Compound	Case	Method	Remark	Transition level above valence band of InAs (-1/-2) [eV]
In on As's site near the interface of Al2O3 on In-terminated InAs(001)	5.1 Å into the InAs from interface 1, the upper cation-terminated (001) face of InAs against Al2O3, at a site bonded to 4 In	DFT-r2SCAN	one site in one model; one charge is only metastable; the same calculation in HSE06 missed its lab check	0.71